r²SCAN+rVV10 run on orthorhombic Sr3P4 (100) covered by cubic AlSb (100) finished: shortest interatomic distance across the interface = 2.37 Å
r²SCAN+rVV10 with HSE06 band edges run on film of tetragonal Sr4As2O (101) on TiO2 (100) (P42/mnm), coincidence cell 2 finished: valence band offset ΔEv (positive if lower in TiO2) = 2.71 eV, conduction band offset ΔEc (positive if lower in TiO2) = 1.08 eV
r²SCAN+rVV10 run on tetragonal CuAlSe2 (101) covered by cubic AcH2 (110) (remark: this method failed a lab check: work of separation) finished: work of separation W_sep = 1.51 J/m^2
r²SCAN+rVV10 run on orthorhombic CaTiO3 (010) covered by orthorhombic Na3AgO2 (001) finished: work of separation W_sep = 1.68 J/m^2, shortest interatomic distance across the interface = 2.07 Å, interfacial dipole = -4.25 eV
r2SCAN run on LuTa/amorphous HfO2 stack (remark: a learned potential made the glass; this method failed a lab check: effective work function on HfO₂) finished: gate electrode EWF = 3.35 eV
r²SCAN+rVV10 with HSE06 band edges run on Pm-3m MgAu(110) on Pnma NdRhO3(001) (remark: this method failed a lab check: a barrier's change between two metals on one substrate; 4f levels left out) finished: ΦBn = 0.912 eV, ΦBp = 1.35 eV
r²SCAN+rVV10 run on Al2BiSb (I-42d) finished: volume = 30.5 Å^3/atom
r²SCAN+rVV10 with HSE06 band edges run on film of hexagonal Hf2S (0001) on rhombohedral CaPdF6 (01-12) (remark: this method failed a lab check: a barrier's change between two metals on one substrate) finished: ΦBn = 1.32 eV, ΦBp = 3.11 eV
r²SCAN+rVV10 with HSE06 band edges run on film of orthorhombic K2S3 (100) on monoclinic La2SiO5 (10-1) finished: valence band offset ΔEv (positive if lower in La2SiO5) = 1.77 eV, conduction band offset ΔEc (positive if lower in La2SiO5) = -2.10 eV
r²SCAN+rVV10 run on hexagonal CdS (10-10) covered by tetragonal MnPt (110) finished: shortest interatomic distance across the interface = 2.36 Å, interfacial dipole = -0.354 eV
r²SCAN+rVV10 run on cubic CuS2 (100) covered by cubic ScSb (100) finished: work of separation W_sep = 1.09 J/m^2, shortest interatomic distance across the interface = 2.61 Å, contact potential difference Φ(ScSb) − Φ(CuS2) = -1.03 eV
r²SCAN+rVV10 with HSE06 band edges run on film of rhombohedral RbLaO2 (10-14) on tetragonal CuBSe2 (101) finished: valence band offset ΔEv (positive if lower in CuBSe2) = -1.28 eV, conduction band offset ΔEc (positive if lower in CuBSe2) = 1.13 eV
r²SCAN+rVV10 run on R-3c InF3(01-12) on P63/mmc MoS2(0001) finished: work of separation W_sep = 0.293 J/m^2, shortest interatomic distance across the interface = 2.86 Å, interfacial dipole = 0.225 eV
r²SCAN+rVV10 run on Fm-3m HfB12(100) on Pm-3m RuAl(100), fit 4 finished: work of separation W_sep = 5.76 J/m^2, shortest interatomic distance across the interface = 2.00 Å, contact potential difference Φ(HfB12) − Φ(RuAl) = -0.457 eV
r²SCAN+rVV10 run on monolayer MoSSe (Se side down) on NiSi2(111) finished: unrelaxed work of adhesion = 0.381 J/m^2, vertical separation dz at the interface = 3.15 Å, contact work function = 4.56 eV, vacuum-level shift ΔE_vac upon sheet adsorption = 0.655 eV
r²SCAN+rVV10 run on cubic ZnTe (100) covered by cubic NbN (100) finished: shortest interatomic distance across the interface = 2.02 Å, interfacial dipole = -0.747 eV